Computed values

(111) Pd surface (Fm-3m, No. 225), t<sub>film</sub> = 4.6 Å by PET-OMAD-S (machine-learned potential) → surface energy γ 1.6 J/m2 [observed: Pd (fcc, Fm-3m): mean surface energy 2.1 J/m²]
NiFeMn<sub>2</sub> (P4/mmm, No. 123) by MEAM (force field) → elastic constant C<sub>11</sub> 146.6 GPa, elastic constant C<sub>12</sub> 171.9 GPa, elastic constant C<sub>13</sub> 138.2 GPa, elastic constant C<sub>33</sub> 193.1 GPa, elastic constant C<sub>44</sub> 100.7 GPa
(10-10) BiIn surface (P6<sub>3</sub>/mmc, No. 194), t<sub>film</sub> = 10.8 Å by DFT (LDA) (remark: doubtful: it includes the strain energy of another functional's geometry) → surface energy γ 0.5 J/m2
(010) Al<sub>5</sub>ScN<sub>6</sub> surface (C2/m, No. 12), t<sub>film</sub> = 4.4 Å by DFT-r2SCAN → work function 4.3 eV
tausonite (TiSrO<sub>3</sub>), Bi<sub>Sr</sub> center, 1 of 8 replaced by DFT-PBEsol → ΔE<sub>sub</sub> 5.7 eV
SnGe<sub>4</sub>Te<sub>5</sub> (Cm, No. 8) by SevenNet-l3i5 (machine-learned potential) (remark: without LO-TO splitting) → highest Γ-point phonon frequency 174 1/cm
(100) Li<sub>3</sub>PSe<sub>4</sub> surface (I-42m, No. 121), t<sub>film</sub> = 8.9 Å by RPBE+D3 → VBM depth below vacuum 5.3 eV
Sn<sub>2</sub>GeSiO<sub>8</sub> (P2/m, No. 10), neutral Si<sub>Ge</sub> center, 48-atom cell, μ<sub>i</sub> = μ<sub>i</sub>(pure element) by PET-OMat-S+D3(BJ) (machine-learned potential) → E<sub>f</sub> -2.5 eV